Task: estimate the PBEsol on HSE06 geometries result for a fluorine-for-oxygen substitution neighboring a fluorine-for-oxygen substitution in cubic yttrium sesquioxide (space group Ia-3) (charge -1, spin 1/2, about C1 symmetry, nucleus: Y with 6 O at 2.24 to 2.37 Å, 3.74 Å from the atom with the most spin) (remark: hardly checked against measurements for such a metal; the orbital term is left out, and may be large; the isotropic part lacks core polarization).
Answer: ⁸⁹Y Fermi contact coupling a_iso -17.2 MHz and ⁸⁹Y uniaxial hyperfine constant (A∥ − a_iso)/2 -2.52 MHz